First-principles data

crystal, space group, case, theory, remark, result, experiment
HgS, -, "(110) slab, about 12 Å thick", PBEsol, -, a 4.168 Å; unit-cell parameter b 5.894 Å; average nearest-neighbor distance 2.486 Å; thickness between the outermost atoms 10.70 Å, -
SeTeW, No. 164, "nanosheet, 4 layers", LDA, -, ionization energy 4.39 eV, -
Al2AsGa2N3, No. 8, -, r²SCAN+SOC, doubtful: it includes the strain energy of another functional's geometry, heat of formation -0.62 eV atom⁻¹, -
(100)-oriented LiSbTe2 surface, No. 113, 3.7 Å film, r2SCAN, -, calculated energy gap 0.00 eV, -
(010)-oriented Al6NbTi surface, No. 12, 9.6 Å film, PBE, -, specific surface energy 1.91 J/m², -
BaGa2H2, No. 164, -, r2SCAN, -, DOS within ~0.4 eV of EF 0.053 states/eV per atom, -
NbP, I41md, -, PBE, -, a 3.344 Å; lattice constant c 11.46 Å, "a = 3.325, c = 11.38 Å (NbP type, room-temperature phase)"
(110)-oriented GeNiSi surface, No. 216, 3.9 Å film, PBE, -, calculated energy gap 0.00 eV, -
(010)-oriented Mg2O3Zn surface, No. 71, 8.6 Å film, PBE+D3(BJ)+U, doubtful: it includes the strain energy of another functional's geometry, specific surface energy 1.31 J/m², -
rock-salt SnS, Fm-3m, -, revPBE, -, highest Γ-point phonon frequency of the simulation cell 105.2 cm⁻¹, -
ordered Ga0.5Al1.5NAs, No. 160, -, BLYP, -, DOS within ~0.4 eV of EF 0.145 states/eV per atom, -
CuPt-ordered Ga0.5Al0.5As, No. 160, "Sb_As (next to 1 Al and 3 Ga), 1 in 14", r2SCAN, doubtful: it includes the strain energy of another functional's geometry, substitution energy E_sub 0.73 eV, -
(110)-oriented B2 ClK surface, -, 13.2 Å film, r²SCAN+D4, -, ionization energy 5.84 eV, "ClK (phase not stated): ionisation energy 8.6 eV (valence band below vacuum level, electron absorption)"
VNiSi, F-43m, "(110) surface, 7.8 Å film", LDA, -, electron affinity 5.03 eV, -
(010)-oriented NbSi4W surface, No. 11, 9.1 Å film, PET-MAD-S 1.6 (machine-learned potential), -, specific surface energy 2.20 J/m², -
(100)-oriented P2Pd2Sr surface, No. 139, 8.4 Å film, r2SCAN, -, specific surface energy 0.94 J/m², -
ordered Zr0.25Ti0.75O2, No. 8, "Vac_Zr^×, 48-atom cell", r2SCAN, -, largest on-site spin moment 0.561 Bohr magnetons, -
Y2Al5In, I4/mmm, -, PET-MAD-S 1.6 (machine-learned potential), -, K0 68 GPa, -
N4O3Si3Y2 melilite, -, -, r2SCAN, doubtful: it includes the strain energy of another functional's geometry, heat of formation -2.38 eV atom⁻¹, -
FePd, No. 166, -, PBEsol, -, a 2.675 Å; lattice constant c 12.91 Å, -
(11-20)-oriented GaLiS2 surface, No. 156, 7.6 Å film, PET-MAD-S 1.6 (machine-learned potential), -, specific surface energy 0.30 J/m², -
(0001)-oriented rhombohedral Bi surface, -, 11.6 Å film, PBEsol, -, specific surface energy 0.28 J/m², "Bi (phase not stated): mean surface energy 0.55 J/m² (523 K, approximate value)"
ordered Mg0.5Zn0.5O, No. 31, "Vac_Zn^×, under +2% of biaxial strain in the (001) plane ({0001} on the underlying hexagonal axes), 32-atom cell", PBEsol, -, total spin magnetic moment of the cell 2 Bohr magnetons; largest on-site spin moment 0.279 Bohr magnetons, -
AlAs, -, -, LDA, -, polycrystalline shear modulus in the Voigt-Reuss-Hill approximation 40.98 GPa; polycrystalline Young's modulus (Hill) 103.7 GPa; elastic stiffness constant C11 110.6 GPa; elastic stiffness constant C12 55.45 GPa; elastic stiffness constant C44 53.46 GPa; VRH Poisson's ratio 0.266, "shear modulus 44 GPa, Young's modulus 116 GPa, C11 120.5 GPa (cubic, 298 K), C12 57.5 GPa (zincblende), C44 57.2 GPa (zinc blende, 300 K), Poisson's ratio 0.26 (zincblende)"